Calculated properties

formula & functional & remark & ε(0) \\
\hline
melt-quenched amorphous HfO$_{2}$–ZrO$_{2}$–La$_{2}$O$_{3}$ (85.4 mol% HfO$_{2}$, 10.4 mol% ZrO$_{2}$, 4.2 mol% La$_{2}$O$_{3}$) & DFT (r2SCAN) & a learned potential made the glass & 20.3 \\
melt-quenched amorphous Ta$_{2}$O$_{5}$–Al$_{2}$O$_{3}$ (90 mol% Ta$_{2}$O$_{5}$, 10 mol% Al$_{2}$O$_{3}$) & DFT (r2SCAN) & a learned potential made the glass & 17.4 \\
melt-quenched amorphous La$_{0.51}$Al$_{0.49}$O$_{0.64}$N$_{0.57}$ & DFT (r2SCAN) & a learned potential made the glass & 21.2 \\
melt-quenched amorphous Ta$_{2}$O$_{5}$–SiO$_{2}$ (37.9 mol% Ta$_{2}$O$_{5}$, 62.1 mol% SiO$_{2}$) & DFT (r2SCAN) & a learned potential made the glass & 9.31 \\